Calculated properties

* Pb4Cd4S7Se (Cm): DFT-PBEsol ΔE<sub>f</sub> -0.46 eV atom⁻¹
* PbAgPtMn (P-43m): SCAN (remark: doubtful: it includes the strain energy of another functional's geometry) ΔE<sub>f</sub> -0.06 eV atom⁻¹
* Mn<sub>4</sub>HfCaSi<sub>4</sub> (C2/m): DFT-PBE (remark: doubtful: it includes the strain energy of another functional's geometry) ΔE<sub>f</sub> -0.46 eV atom⁻¹
* HfTiS2Se2 (C2): PET-OMat-S (machine-learned potential) ΔE<sub>f</sub> -1.05 eV atom⁻¹
* HgCs<sub>2</sub>PBr<sub>6</sub> (P4/mmm): SevenNet-l3i5 (machine-learned potential) ΔE<sub>f</sub> -0.98 eV atom⁻¹
* La2YLuO6 (P3m1), P3m1 order with 10% unlike pairs: BLYP (remark: doubtful: it includes the strain energy of another functional's geometry) ΔE<sub>f</sub> -3.61 eV atom⁻¹
* Ti<sub>2</sub>Ge (R-3m): PET-MAD-S 1.6 (machine-learned potential) ΔE<sub>f</sub> -0.19 eV atom⁻¹
* 21R-carborundum (R3m): PBE+D3(BJ) (remark: doubtful: it includes the strain energy of another functional's geometry) ΔE<sub>f</sub> -0.30 eV atom⁻¹; vs lab value: SiC (β, cubic, F-43m): formation enthalpy = -0.338 eV/atom (298 K)
* Cs<sub>2</sub>ClBr (R-3m): DFT-PBE ΔE<sub>f</sub> -1.98 eV atom⁻¹
* SnPdAg (I4/mmm): DFT-PBE (remark: doubtful: it includes the strain energy of another functional's geometry) ΔE<sub>f</sub> -0.23 eV atom⁻¹
* BiAl3O6 (R3): DFT-r2SCAN ΔE<sub>f</sub> -2.64 eV atom⁻¹
* VSnSe4 (P2/m): r²SCAN+rVV10 (remark: doubtful: it includes the strain energy of another functional's geometry) ΔE<sub>f</sub> -0.55 eV atom⁻¹
* Ti<sub>2</sub>PbSrO<sub>6</sub> (Fm-3m): PW91 ΔE<sub>f</sub> -2.97 eV atom⁻¹
* SbRuO3 (P4mm): DFT-PBE (remark: doubtful: it includes the strain energy of another functional's geometry) ΔE<sub>f</sub> -0.66 eV atom⁻¹
* WSnTe<sub>4</sub> (P2/m): PET-OMAD-S (machine-learned potential) ΔE<sub>f</sub> 0.00 eV atom⁻¹
* ZrBaSb<sub>6</sub> (C2/m): PET-MAD-S 1.6 (machine-learned potential) ΔE<sub>f</sub> -0.47 eV atom⁻¹